DFT results

When the Rh-Co compound RhCo [Pm$\bar{3}$m] is calculated with GGA-PBEsol (remark: doubtful: it includes the strain energy of another functional's geometry), the energy relative to the CuPt type structure is 121.1 meV/atom. We ran EAM (force field) on gamma-TiAl and found that its energy relative to the CuPt type structure is -99.37 meV/atom. We ran SevenNet-l3i5 (machine-learned potential) on the Hf-Zr compound HfZr [Pm$\bar{3}$m] and found that its energy relative to the CuPt type structure is 69.26 meV/atom. When the Au-Ag compound AuAg [Pm$\bar{3}$m] is calculated with WC (remark: doubtful: it includes the strain energy of another functional's geometry), the energy relative to the CuPt type structure is 42.39 meV/atom.